Calculated properties

C4H9Br3FMnN (P21) was studied in r²SCAN+rVV10, where its magnetization M equals 0.00 μ_B/atom.